DFT-HSE06 gives Be2BPN4 (Pmn21) a net spin moment of 0.00 μB/atom.

HSE06+D3 gives 3R-molybdenum disulfide a net spin moment of 0.00 μB/atom.

r2SCAN+rVV10 gives Br1 I5 Nb2 (Pmmn) a net spin moment of 0.00 μB/atom.

DFT-r2SCAN gives Co2 Cu2 Sb4 Ti3 (R-3m) a net spin moment of 0.00 μB/atom.

DFT-r2SCAN gives aluminum fluoride (AlF3) (Im-3) a net spin moment of 0.00 μB/atom.

r2SCAN+U predicts that Cu8 O8 Pb3 Zn1 (P2/c) has a net spin moment of 0.00 μB/atom.

DFT-r2SCAN gives Sc3TeSe (P63mc) (remark: the magnetic order is undecided) a net spin moment of 0.00 μB/atom.

DFT-r2SCAN gives Ba1 Ge1 Hg1 Sr1 (Imma) a net spin moment of 0.00 μB/atom.